We ran r2SCAN on the recoil ejection of H from the surface of initially clean Si(100)-p(2×2) (asymmetric dimers) with 6.8 H/nm² added (H recoil perpendicular to and away from the surface, outermost site, 1 H–Si surface bond, cell area 1.18 nm², 0 K) (remark: Bader's method divides the host's own bonds unreliably) and found that its mean Bader charge on the bonded Si neighbors before the kick is 0.61 e.